DFT results

diffusion of the pair of substitutional Ag and a vacancy on Al sites along the Σ5 (310)[001] symmetric tilt grain boundary in CsCl-type IrAl by DFT-r2SCAN (remark: not checked against measurements) → segregation energy relative to the same defect in bulk IrAl (negative = favourable) -0.48 eV